α-cristobalite SiO2(101) with 4.9 single silanols per nm², C atom (in C6H20HfN3O3Zr; bonded to 3 H and N; one of 6 alike) of the adsorbed product of the step Hf-O-H* + Zr(NMe2)4 → Hf-O-Zr(NMe2)3* + HNMe2 (earlier: HfCl4 binds at O-H and loses Cl as HCl, then H2O replaces the grafted group's Cl with OH, releasing HCl (three times)), coverage 0.61 per nm² by r2SCAN ΔSCF on r2SCAN+rVV10 geometries (remark: not checked against measurements; the product may have lower forms) → C 1s core-level shift relative to C bonded to 3 H and N in gas-phase Zr(NMe2)4 -0.22 eV, C 1s initial-state CLS (vs. C bonded to 3 H and N in gas-phase TDMAZr) 0.40 eV, final-state (screening) part of the C 1s shift (relative to C bonded to 3 H and N in gaseous Zr(NMe2)4) -0.62 eV